## TaNb$_{5}$C$_{3}$Te$_{6}$ (space group Cm)
r²SCAN+D3(BJ) results
avg. NN distance at the Te site (3 neighbors): 2.821 angstrom

## ZrTiVTe$_{6}$ (space group Cm)
r²SCAN+D3(BJ) results
remark: not the ground state
avg. NN distance at the Te site (3 neighbors): 2.801 angstrom

## V$_{2}$SnPt$_{2}$Te$_{10}$ (space group Cm)
rVV10 results
avg. NN distance at the Te site (3 neighbors): 2.809 angstrom

## HfSbTe$_{4}$ (space group C2/m)
r²SCAN+D3(BJ) results
avg. NN distance at the Te site (3 neighbors): 2.941 angstrom

## PdGeTe$_{4}$ (space group P2/m)
r²SCAN+D3(BJ) results
avg. NN distance at the Te site (3 neighbors): 2.757 angstrom

## HfSn$_{2}$Te$_{6}$ (space group C2/m)
r²SCAN+D3(BJ) results
avg. NN distance at the Te site (3 neighbors): 2.936 angstrom

## MnGeTe$_{4}$ (space group C2/m)
r²SCAN+rVV10 results
avg. NN distance at the Te site (3 neighbors): 2.774 angstrom

## Al$_{2}$GaTe$_{3}$ (space group C2/m)
HSE06+D3 results
avg. NN distance at the Te site (3 neighbors): 2.672 angstrom